Simulation summary

polydymite (trinickel tetrasulfide) by DFT-r2SCAN → maximum on-site magnetic moment 0.47 μB, saturation magnetisation μ_0M_s 0.03 T, magnitude of the spin polarisation of the Fermi-level density of states 59 %
BaO6 [C2/c] by DFT-r2SCAN → maximum on-site magnetic moment 0.47 μB, saturation magnetisation μ_0M_s 0.41 T, energetic preference for ferromagnetism over the lowest-lying alternative ordering 2 meV per magnetic atom
CrLi3N8Ti4 [C2/m] by DFT-PBEsol (remark: the magnetic order is undecided) → maximum on-site magnetic moment 0.16 μB, saturation magnetisation μ_0M_s 0.01 T, magnitude of the spin polarisation of the Fermi-level density of states 11 %
MnN3VZn [C2221] by DFT-r2SCAN → maximum on-site magnetic moment 3.54 μB, saturation magnetisation μ_0M_s 0.00 T, energetic preference for ferromagnetism over the lowest-lying alternative ordering -201.1 meV per magnetic atom
KN12Sr5Ti4V2 [P4mm] by DFT-r2SCAN → maximum on-site magnetic moment 0.41 μB, energetic preference for ferromagnetism over the lowest-lying alternative ordering -43 meV per magnetic atom
CrP4Zn3 [P-1] by r2SCAN+rVV10 → maximum on-site magnetic moment 3.16 μB, saturation magnetisation μ_0M_s 0.00 T, magnitude of the spin polarisation of the Fermi-level density of states 0.00 %, energetic preference for ferromagnetism over the lowest-lying alternative ordering -63.6 meV per magnetic atom
CoMnSi4Y4 [P21/m] by DFT-r2SCAN → maximum on-site magnetic moment 3.49 μB, saturation magnetisation μ_0M_s 0.00 T, magnitude of the spin polarisation of the Fermi-level density of states 0.00 %, energetic preference for ferromagnetism over the lowest-lying alternative ordering -41 meV per magnetic atom
CrIr2O7 [P21/c] by r2SCAN+rVV10 (remark: the magnetic order is undecided) → maximum on-site magnetic moment 1.97 μB, saturation magnetisation μ_0M_s 0.20 T, magnitude of the spin polarisation of the Fermi-level density of states 14 %, energetic preference for ferromagnetism over the lowest-lying alternative ordering 2 meV per magnetic atom
Mn6O12W [R-3] by DFT-r2SCAN → maximum on-site magnetic moment 3.28 μB, saturation magnetisation μ_0M_s 0.00 T, energetic preference for ferromagnetism over the lowest-lying alternative ordering -4 meV per magnetic atom
FeMnTa4 [P4/nmm] by DFT-r2SCAN → maximum on-site magnetic moment 3.12 μB, saturation magnetisation μ_0M_s 0.00 T, magnitude of the spin polarisation of the Fermi-level density of states 0.00 %, energetic preference for ferromagnetism over the lowest-lying alternative ordering -27 meV per magnetic atom
NiGeIrO6 [P312] by r2SCAN+U (remark: the magnetic order is undecided) → maximum on-site magnetic moment 1.70 μB, saturation magnetisation μ_0M_s 0.00 T
Li2Ti3Sb2Te2 [P-3m1] by DFT-r2SCAN → maximum on-site magnetic moment 1.23 μB, saturation magnetisation μ_0M_s 0.00 T, magnitude of the spin polarisation of the Fermi-level density of states 0.00 %, energetic preference for ferromagnetism over the lowest-lying alternative ordering -67 meV per magnetic atom
Fe5NaO8 [P4332] by r2SCAN+U → maximum on-site magnetic moment 3.92 μB, saturation magnetisation μ_0M_s 0.39 T, energetic preference for ferromagnetism over the lowest-lying alternative ordering -263 meV per magnetic atom
MnO5RhZr [P21/c] by r2SCAN+U → maximum on-site magnetic moment 3.27 μB, saturation magnetisation μ_0M_s 0.00 T, energetic preference for ferromagnetism over the lowest-lying alternative ordering -13 meV per magnetic atom
AlGdO2 [P-3] by DFT-r2SCAN → maximum on-site magnetic moment 7.27 μB, saturation magnetisation μ_0M_s 0.00 T, magnitude of the spin polarisation of the Fermi-level density of states 0.00 %, energetic preference for ferromagnetism over the lowest-lying alternative ordering -15 meV per magnetic atom
PbFe2O4 [Ama2] by DFT-HSE06 → maximum on-site magnetic moment 3.70 μB, saturation magnetisation μ_0M_s 0.00 T